First-principles data

1. ordered Zr0.25Ti0.75S2 [R-3m, No. 166], at p = 1.5 GPa: HISS theoretical energy band gap 0.68 eV